First-principles data

Q: What does r²SCAN give for an O atom (bonded to 1 In, 2 Ga and 2 Zn; 3.16 Å from the defect) at interstitial H (charge -1; as a hydroxyl; nearest metals Ga at 2.6 Å, Zn at 2.6 Å, Zn at 2.8 Å, In at 2.9 Å and In at 3.1 Å) in amorphous-phase InGaZnO<sub>4</sub> (remark: not checked against measurements; a learned potential made the glass; metals trap two of the electrons, and in HSE06 such forms are almost never as stable as charge +1; without the cell's charged background, about 0.2 eV higher per unit of positive charge; with the core hole its sign may differ)?
A: The O 1s binding energy shift in the initial-state approximation, relative to the O mean in the pristine film is -0.12 eV and the initial-state O 1s core-level shift (CLS) from the same atom's binding energy in the pristine structure is -0.03 eV.